Calculated properties

crystal, space group, system, method, remark, result
CLu₃S₃Sc, "Amm2, No. 38", -, PET-OMAD-S (machine-learned potential), -, volume 17.4 Å³ per atom
AuPd₈Zn₂(001) surface, "C2/m, No. 12", 11.8 Å film, HISS, doubtful: it includes the strain energy of another functional's geometry, surface energy 1.55 J/m²
ordered Sn₆Ge₀.₅Si₀.₅O₈, "P3m1, No. 156", -, HISS, -, computed widest gap near the Fermi level 2.870 eV; computed gap between filled and empty levels 2.870 eV
Ba₅Ga(110) surface, "P4/mmm, No. 123", 8.8 Å film, rVV10, -, density of states within about 0.2 eV of the Fermi level 1.655 states/eV per atom